According to r²SCAN on HSE06 geometries, a pair made of Lu substituting for Hf and Ti substituting for Hf (Lu_Hf–Ti_Hf) in monoclinic HfO2 (P21/c, no. 14) (charge 0, spin 1/2, about C1 symmetry, nucleus: O with 1 Ti at 2.08 Å and 2 Hf at 2.23 to 2.27 Å, with the most spin) (remark: in a test radical the isotropic part was over 25% off the all-electron value) has an a_iso(¹⁷O) of -85.3 MHz and a ¹⁷O anisotropic HFCC A_aniso (A∥ = A_iso + 2A_aniso) of -105 MHz.